Within detailed balance with unit sticking on r2SCAN+rVV10//rev-vdW-DF2, AlH2(iPr-amd) adsorbed on Al-terminated θ-CuAl2(001) (iPr-amd: N,N'-diisopropylacetamidinate) (remark: the same calculation in rev-vdW-DF2 missed its lab check on binding energies) is found to have a log10 of the desorption rate constant in s⁻¹ at 200 °C of -2.0 and a log10 of the desorption rate constant in s⁻¹ at 300 °C of 2.1.
SiHI₃* on Co/Si-terminated CoSi₂(110) was studied in detailed balance with unit sticking on optB88-vdW//rev-vdW-DF2 (remark: the same calculation in rev-vdW-DF2 missed its lab check on binding energies; some starts fell apart, so it may be short-lived), where its log10 of the desorption rate constant in s⁻¹ at 200 °C equals 5.9, its log10 of the desorption rate constant in s⁻¹ at 300 °C equals 7.8 and its log10 of the desorption rate constant in s⁻¹ at 400 °C equals 9.2.
ZrCpCl3 adsorbed on Si-terminated ZrSi2(021) (axes c < a < b) was studied in detailed balance with unit sticking on rev-vdW-DF2 (remark: this method missed its lab check on binding energies), where its log10 of the desorption rate constant in s⁻¹ at 200 °C equals 2.5, its log10 of the desorption rate constant in s⁻¹ at 300 °C equals 5.2 and its log10 of the desorption rate constant in s⁻¹ at 400 °C equals 7.1.
Within detailed balance with unit sticking on r2SCAN+rVV10//rev-vdW-DF2, AlF₃* on Al-terminated Ni₂Al₃(10-11) (remark: the same calculation in rev-vdW-DF2 missed its lab check on binding energies) is found to have a log10 of the desorption rate constant in s⁻¹ at 200 °C of -12.8, a log10 of the desorption rate constant in s⁻¹ at 300 °C of -7.7 and a log10 of the desorption rate constant in s⁻¹ at 400 °C of -4.1.
AlHI₂ adsorbed on the Al/Cu-terminated (001) surface of η2-CuAl, indexed with b < c < a was studied in detailed balance with unit sticking on RPBE//rev-vdW-DF2 (remark: the same calculation in rev-vdW-DF2 missed its lab check on binding energies), where its log10 of the desorption rate constant in s⁻¹ at 200 °C equals 2.4, its log10 of the desorption rate constant in s⁻¹ at 300 °C equals 5.0 and its log10 of the desorption rate constant in s⁻¹ at 400 °C equals 6.8.
Within detailed balance with unit sticking on rev-vdW-DF2, Ni(CH₂CHCH₂)₂* on Al-terminated NiAl(100) (remark: this method missed its lab check on binding energies) is found to have a log10 of the desorption rate constant in s⁻¹ at 200 °C of -20.7, a log10 of the desorption rate constant in s⁻¹ at 300 °C of -13.8 and a log10 of the desorption rate constant in s⁻¹ at 400 °C of -9.0.
HCN adsorbed on Al-terminated D023-ZrAl₃(110) was studied in detailed balance with unit sticking on rev-vdW-DF2 (remark: this method missed its lab check on binding energies), where its log10 of the desorption rate constant in s⁻¹ at 200 °C equals -2.6, its log10 of the desorption rate constant in s⁻¹ at 300 °C equals 0.8 and its log10 of the desorption rate constant in s⁻¹ at 400 °C equals 3.2.
Within detailed balance with unit sticking on r2SCAN+rVV10//rev-vdW-DF2, IrF3 adsorbed on Ir(100) (remark: the same calculation in rev-vdW-DF2 missed its lab check on binding energies) is found to have a log10 of the desorption rate constant in s⁻¹ at 200 °C of -32.0, a log10 of the desorption rate constant in s⁻¹ at 300 °C of -23.3 and a log10 of the desorption rate constant in s⁻¹ at 400 °C of -17.2.